{"formula": "InS (indium sulfide)", "case": "2D slab, parallel-stacked bilayer, S on top of S", "xc": "HSE06 hybrid DFT", "ionization potential [eV]": 6.71}
{"formula": "Sb2Se2Te", "case": "2D slab, parallel-stacked bilayer, Se on top of Se", "xc": "HSE06 hybrid DFT", "ionization potential [eV]": 5.64}
{"formula": "Sb2SeTe2", "case": "2D slab", "xc": "PBE+D3(BJ)", "remark": "doubtful", "ionization potential [eV]": 5.41}
{"formula": "SnZnSe2", "case": "sheet", "xc": "PBE+D3(BJ)", "remark": "doubtful", "ionization potential [eV]": 6.15}
{"formula": "MoSTe", "case": "2D slab", "xc": "HSE06 hybrid DFT", "remark": "doubtful", "ionization potential [eV]": 6.34}
{"formula": "ordered In0.5Ga0.5S", "case": "2D slab, bilayer, 180° twist, S on top of S", "xc": "HSE06 hybrid DFT", "remark": "doubtful", "ionization potential [eV]": 6.95}
{"formula": "InTe (indium telluride)", "case": "2D slab, bilayer, one layer rotated by 180°, Te directly above In", "xc": "r2SCAN meta-GGA", "ionization potential [eV]": 5.28}
{"formula": "Bi2Te3", "case": "sheet, two layers, parallel, Te over Bi", "xc": "PBE+D3(BJ)", "ionization potential [eV]": 5.01}
{"formula": "WSSe", "case": "2D slab, untwisted bilayer, Se facing a hollow of the other layer", "xc": "DFT-LDA", "remark": "doubtful", "ionization potential [eV]": 5.70}
{"formula": "ScSbTe3", "case": "2D slab", "xc": "DFT-LDA", "remark": "doubtful", "ionization potential [eV]": 4.59}
{"formula": "BN", "case": "sheet, two layers, turned 180°, N over B", "xc": "PBE+D2", "ionization potential [eV]": 5.87}
{"formula": "GeBi2Te4", "case": "2D slab, parallel-stacked bilayer, Te on top of Te", "xc": "DFT (PBE)", "ionization potential [eV]": 4.86}
{"formula": "PtS2 (platinum sulfide)", "case": "2D slab, bilayer, 180° twist, S above subsurface S", "xc": "rev-vdW-DF2", "remark": "doubtful", "ionization potential [eV]": 5.85}
{"formula": "GeBrI", "case": "2D slab, bilayer, 180° twist, I on top of I", "xc": "DFT (PBE)", "remark": "doubtful", "ionization potential [eV]": 6.42}
{"formula": "ZrSSe", "case": "2D slab, bilayer, 180° twist, S on top of S", "xc": "r2SCAN+rVV10", "remark": "doubtful", "ionization potential [eV]": 6.26}
{"formula": "ZrS2 (zirconium sulfide)", "case": "2D slab", "xc": "PBE+rVV10L", "ionization potential [eV]": 6.39}